Calculated properties

r2SCAN meta-GGA run on Ca2H13B3 (space group Pm) finished: cell volume per atom = 9.6 Å^3/atom
r2SCAN+rVV10 run on PtK2As2 (space group Cmmm) finished: cell volume per atom = 27.1 Å^3/atom
rev-vdW-DF2 run on MoSBr (space group F-43m) finished: cell volume per atom = 20.5 Å^3/atom
HSE06 hybrid DFT run on TaLuSr2N4 (space group P2/m) finished: calculated E_gap = 0.54 eV
HSE06 hybrid DFT run on OsSi2 (space group Cmce) finished: calculated direct band gap = 1.56 eV
DD-r2SCANH with spin-orbit coupling run on stannite-type GaZn2CuSe4 finished: smallest vertical gap relative to the band gap Eg, both from DD-r2SCANH = 0.00 eV
DFT (PBE) run on Mn3WO6 (space group R3) finished: theoretical density = 6.43 g cm⁻³, decomposition energy ΔEd (compound minus competing phases) = 62 meV/atom, cohesive energy = 5.57 eV atom⁻¹
DFT (PBE) run on CoO2H (space group Pnnm) finished: G = 136 GPa, modulus of elasticity = 342 GPa
r2SCAN meta-GGA run on γ′-Co3Nb finished: magnetic moment per atom = 0.45 μB/atom [experimental value: Co3Nb (C15, Fd-3m): saturation moment per atom 0.128 μB]
DFT (PBE) run on K2CaY2Se5 (space group R3m), compare: mixture finished: PBE band gap = 1.32 eV
a test of r2SCAN+rVV10's magnetic order (no splitting calculated) run on VCsI3 (space group P63/mmc) finished: mean AM spin splitting at the HSE06 level = 0.000 eV
r2SCAN meta-GGA run on cubic GaNiMn2 finished: G = 35 GPa, modulus of elasticity = 95 GPa
r2SCAN+U+rVV10 run on ordered K0.5Li0.5MnO2 (space group C2/m) finished: E_form = -2.03 eV atom⁻¹
HSE06 hybrid DFT run on Mg7Y2S10 (space group Cm) finished: calculated direct band gap = 3.09 eV, theoretical density = 2.95 g cm⁻³, decomposition energy ΔEd (compound minus competing phases) = 32 meV/atom
r2SCAN+rVV10 run on CuB2C8N8 (space group C2/m) (remark: the magnetic order is undecided) finished: maximum atomic magnetic moment μ_max = 0.75 μB, spontaneous magnetization = 0.04 T, E(lowest non-FM order) − E(FM) = 0.0 meV per magnetic atom
r2SCAN meta-GGA run on MoKSe2 (space group Cmmm) finished: magnetic moment per atom = 0.00 μB/atom
r2SCAN+rVV10 run on PbEu3S4 (space group Cmmm) finished: theoretical density = 6.44 g cm⁻³, decomposition energy ΔEd (compound minus competing phases) = 17 meV/atom, cohesive energy = 4.85 eV atom⁻¹, density of states at the Fermi level = 0.18 per eV per atom
r2SCAN+U run on TiKO2 (space group I-4) finished: calculated direct band gap = 0.98 eV
r2SCAN+rVV10 run on Be4OF6 (space group P6mm) finished: magnetic moment per atom = 0.00 μB/atom
r2SCAN meta-GGA run on K2Mn2MoN4 (space group P42/nnm) finished: E_form = -0.38 eV atom⁻¹
r2SCAN meta-GGA run on PdRb2F6 (space group Fm-3m) finished: theoretical density = 4.17 g cm⁻³, cohesive energy = 3.55 eV atom⁻¹
r2SCAN meta-GGA run on Li2CuC3N3 (space group P3m1) finished: theoretical density = 2.21 g cm⁻³, decomposition energy ΔEd (compound minus competing phases) = 299 meV/atom, cohesive energy = 5.05 eV atom⁻¹
r2SCAN meta-GGA run on TaHfLuO6 (space group Cc) finished: magnetic moment per atom = 0.00 μB/atom
r2SCAN meta-GGA run on Mn2Ba8As2O7 (space group R-3m) finished: E_form = -2.24 eV atom⁻¹